Simulation summary

Calculations on ZrAl3 (I4/mmm) (D023 structure, in shear on (001) along [110], other stresses relaxed) with r2SCAN yield an interatomic distance of the Al-Al neighbours stretched most by the load at 17.5% strain in shear of 3.195 Å, an interatomic distance of the Al-Al neighbours stretched most by the load at 19.2% strain in shear of 3.244 Å, an interatomic distance of the Al-Al neighbours stretched most by the load at 21% strain in shear of 3.299 Å and an interatomic distance of the Al-Al neighbours stretched most by the load at 24.5% strain in shear of 3.462 Å.